BaPbCo<sub>2</sub>O<sub>6</sub> (space group P-6m2), spins ferromagnetic by DFT (PBEsol) → calculated bandgap 0.00 eV
Ga<sub>3</sub>AlN<sub>2</sub>As<sub>2</sub> (space group Pm) by rSCAN → calculated bandgap 0.00 eV
U2NiZnSn2 (space group P-6m2), +2% biaxial strain in the (0001) plane by PBEsol+SOC → magnetic moment 0.77 Bohr magnetons per atom
BaSrIrO<sub>4</sub> (space group Cmmm) by r2SCAN meta-GGA → E − E(Cmcm ordering) -5.961 meV atom⁻¹
K2LiGaF6 (space group Fm-3m), at 5 GPa by HSE06+BSE → binding energy of the first direct exciton 2.183 eV, spectral position of the lowest-energy bright exciton 7.661 eV, real part of the complex refractive index at 589 nm with excitonic effects 1.528
Ce2ZrO6 (space group P-3m1) by DFT (PBEsol) (remark: without LO-TO splitting) → highest optical phonon frequency at Γ 562 1/cm
NaPbLaBr<sub>6</sub> (space group P3) by DFT (PBEsol) → calculated bandgap 3.05 eV
Ag<sub>2</sub>CdSnS<sub>4</sub> (space group Ama2) by GW (G₀W₀@HSE06) → calculated direct band gap 1.175 eV
ordered Ta<sub>0.5</sub>Nb<sub>0.5</sub>S<sub>2</sub> (space group P-3m1), +2% biaxial strain in the (0001) plane by HSE06+D3(BJ) → electronic density of states near the Fermi level (within about 0.4 eV) 0.591 states/eV per atom, E<sub>strain</sub> 12.10 meV atom⁻¹, half-trace of the in-plane stress tensor (compression negative) 5.389 GPa
TiTaRe<sub>4</sub> (space group F-43m) by SevenNet-0 (machine-learned potential) → v<sub>L</sub> (polycrystal) 4.677 km/s, speed of sound (shear waves, polycrystal) 1.651 km/s, Debye temperature from elastic wave velocities 219.3 K
Ir<sub>3</sub>Ni<sub>5</sub> (space group Cmmm) by BLYP → electronic density of states near the Fermi level (within about 0.2 eV) 1.439 states/eV per atom
Ir3PtNi2 (space group P3m1) by SevenNet-l3i5 (machine-learned potential) → mean atomic volume 13.9 Å³/atom